Formula, Symmetry, Case, Method, Remark, Result
CoSi, P213, "unsupported (110) film with a thickness of 1.86 nm, made, 36 atomic planes, top and bottom surfaces Si-terminated, each truncated 0.58 Å outside the adjacent Co/Si plane, at 300 K with current in the [1-10] direction", PBEsol on rescaled r²SCAN geometries, not checked against measurements; functionals differ widely on its moments, ballistic Landauer conductance per unit width at μ − EF = -0.2 eV 6.23 G₀/nm; ballistic Landauer conductance per unit width at μ − EF = -0.1 eV 5.28 G₀/nm; ballistic Landauer conductance per unit width at μ − EF = +0.1 eV 5.63 G₀/nm; ballistic Landauer conductance per unit width at μ − EF = +0.2 eV 4.49 G₀/nm
IrAl, Pm-3m, "free-standing 0.43 nm thick (111) film, 5 atomic layers, both faces Al-terminated, 300 K, current along [10-1]", PBEsol + non-self-consistent spin-orbit coupling on rescaled r²SCAN geometries, not checked against measurements, ballistic Landauer conductance per unit width at μ − EF = +0.2 eV 1.80 G₀/nm
RhSi, Pnma, "unsupported (001) film with a thickness of 1.28 nm, made, 16-atomic-layer slab, both surfaces Si-terminated, unrelaxed spacing of 0.93 Å to the subsurface Rh layer, T = 300 K, transport along [010]", PBEsol on rescaled r²SCAN geometries, not checked against measurements, ballistic conductance per unit width G/W 8.50 G₀/nm; Sharvin conductance per unit cross section GSh/A 0.518 ×10¹⁵ S/m²; bulk-normalized ballistic conductance per area 1.36; fraction of bulk conductivity at the same constant scattering time 1.22
HfN, Fm-3m, "unsupported (111) film with a thickness of 0.39 nm, made, 3 atomic planes, both outermost planes Hf, [1-21] transport at 300 K", PBEsol on rescaled r²SCAN geometries, not checked against measurements, ballistic conductance per unit width G/W 7.27 G₀/nm; Sharvin conductance per unit cross section GSh/A 1.45 ×10¹⁵ S/m²; bulk-normalized ballistic conductance per area 1.23; fraction of bulk conductivity at the same constant scattering time 0.503; ratio of majority-spin to total ballistic conductance 41 %
TaN, Fm-3m, "unsupported (110) film with a thickness of 0.47 nm, made, 3-atomic-layer film with current flowing along [001] at 300 K", r2SCAN, "not checked against measurements; magnetic here, unlike the bulk, perhaps spuriously; functionals differ widely on its moments; another spin state competes", ballistic Landauer conductance per unit width at μ − EF = -0.2 eV 5.74 G₀/nm; ballistic Landauer conductance per unit width at μ − EF = -0.1 eV 5.62 G₀/nm; ballistic Landauer conductance per unit width at μ − EF = +0.1 eV 5.70 G₀/nm; ballistic Landauer conductance per unit width at μ − EF = +0.2 eV 5.88 G₀/nm
NbSi2, P6222, "unsupported (10-11) film with a thickness of 1.13 nm, made, 29 atomic layers, symmetric Si termination, as-cut d12 = 0.67 Å to the subsurface Si layer, T = 300 K, I ∥ [11-2-3]", r2SCAN, not checked against measurements; partly reconstructed from the ideal cut, ballistic Landauer conductance per unit width at μ − EF = -0.2 eV 2.70 G₀/nm; ballistic Landauer conductance per unit width at μ − EF = -0.1 eV 3.01 G₀/nm; ballistic Landauer conductance per unit width at μ − EF = +0.1 eV 3.74 G₀/nm; ballistic Landauer conductance per unit width at μ − EF = +0.2 eV 3.17 G₀/nm
PdSi, Pnma, "unsupported (010) film with a thickness of 0.17 nm, made, 1 monolayer, 300 K, transport along [100]", PBEsol + non-self-consistent spin-orbit coupling on rescaled r²SCAN geometries, "not checked against measurements; as cut, the layer is separate chains rather than a bonded sheet; partly reconstructed from the ideal cut", ballistic Landauer conductance per unit width at μ − EF = -0.2 eV 2.84 G₀/nm; ballistic Landauer conductance per unit width at μ − EF = -0.1 eV 2.61 G₀/nm; ballistic Landauer conductance per unit width at μ − EF = +0.1 eV 1.68 G₀/nm; ballistic Landauer conductance per unit width at μ − EF = +0.2 eV 1.33 G₀/nm
ScAl, Pm-3m, "unsupported (110) film with a thickness of 0.95 nm, made, 4-atomic-layer film with current flowing along [001] at 300 K", r2SCAN, not checked against measurements, ballistic Landauer conductance per unit width at μ − EF = -0.2 eV 3.61 G₀/nm; ballistic Landauer conductance per unit width at μ − EF = -0.1 eV 4.71 G₀/nm; ballistic Landauer conductance per unit width at μ − EF = +0.1 eV 5.62 G₀/nm; ballistic Landauer conductance per unit width at μ − EF = +0.2 eV 5.67 G₀/nm